First-principles data

Hf (space group #194), stretched along [10-10], otherwise unconstrained; r2SCAN (remark: past the first instability in r2SCAN); distance between the Hf-Hf neighbours that the load stretches most (at 22.5% tensile strain): 3.724 Å; distance between the Hf-Hf neighbours that the load stretches most (at 25% tensile strain): 3.787 Å; distance between the Hf-Hf neighbours that the load stretches most (at 27.5% tensile strain): 3.851 Å